DFT results

Within r2SCAN+rVV10, YOCl [R-3m] is found to have a total magnetic moment per atom of 0.00 Bohr magnetons per atom.
Within r2SCAN, intermetallic Zr2Mn2BeSn [Cmcm, orthorhombic] is found to have a total magnetic moment per atom of 0.00 Bohr magnetons per atom.
Within r2SCAN+rVV10, InTi2C MAX phase is found to have a total magnetic moment per atom of 0.00 Bohr magnetons per atom.
the sodium strontium antimonide NaSrSb [P-62m, hexagonal] was studied in r2SCAN+rVV10, where its total magnetic moment per atom equals 0.00 Bohr magnetons per atom.